NH₃* dissociation to NH₂* + H* on CH₂CHCH₂/Mo(110) with 1.8 CH₂CHCH₂ species/nm², 1.12 nm² cell by RPBE//rev-vdW-DF2 (remark: any barrier to entering the layer is left out) → transition-state energy referenced to the vapor-phase reactant 0.31 eV